{"compound": "Si27C18O45H54 model of porous organosilicate glass (SiCOH) with two methyls for every three silicon atoms", "system": "reaction Si-CH3 + H2O → Si-OH + CH4 of one molecule with one Si-CH3 bond, attack on Si bonded to 3 O and 1 C, cleaving one typical 1.84 Å bond to C that carries 3 H and 1 Si, at 111°, 111° and 112° to that bond", "method": "r2SCAN+rVV10", "remark": "the glass is a bond-switching model", "ZPE correction to the energy of the unreacted molecule next to the bond (relative to the free gas and bare glass) [eV]": 0.10, "zero-point energy correction to the transition-state energy relative to the free gas and the empty glass [eV]": -0.02, "ZPE correction to the reaction energy (relative to the free gas and the empty glass, by-product removed to the gas phase) [eV]": 0.03}
{"compound": "hydrogenated amorphous silicon carbonitride (SiCN:H) with 39% H (modelled as Si36N22C28H54)", "system": "reaction Si-C + HBr → Si-Br + H-C of one molecule with one Si-C bond, at one 1.89 Å bond picked for a low transition state, with the attacked Si bonded to 1 H, 2 N and 1 C, and the leaving C to 1 H and 3 Si at angles of 99°, 112° and 124° to the bond", "method": "r2SCAN+rVV10", "remark": "the glass is a bond-switching model", "ZPE correction to the energy of the unreacted molecule next to the bond (relative to the free gas and bare glass) [eV]": 0.03, "zero-point energy correction to the reaction energy (relative to the free gas and the empty glass) [eV]": 0.17}
{"compound": "borophosphosilicate glass (BPSG) with 3 B and 2 P atoms per 14 Si atoms (Si28B6P4O75 cell)", "system": "reaction P=O + HF → P(F)-OH of one molecule with one P=O bond, at one 1.45 Å P=O bond of the attacked PO4 unit, selected for low transition-state energy, the doubly bonded O bound to 1 P", "method": "r2SCAN+rVV10", "remark": "the glass is a bond-switching model", "ZPE correction to the energy of the unreacted molecule next to the bond (relative to the free gas and bare glass) [eV]": 0.08, "zero-point energy correction to the reaction energy (relative to the free gas and the empty glass) [eV]": 0.13}